crystal & case & method & remark & bond length d(O-Ta) [Å] \\
\hline
non-crystalline Ta$_{2}$O$_{5}$ carrying 4.7 OH per nm² of surface & surface O atom (bonded to 2 Ta; 2.0 Å below the adsorbate-free surface's top heavy atom) beside the adsorbed product of the step O-H* + O-AlMe2* → (O)2AlMe* + CH4 (earlier: AlMe3 monomer binds at O-H and loses Me as CH4), surface coverage 0.79 nm⁻² & r2SCAN+rVV10 & one small patch, and a learned potential made the glass; the surface is metastable, as it has a lower form; the product may have lower forms & 1.92 \\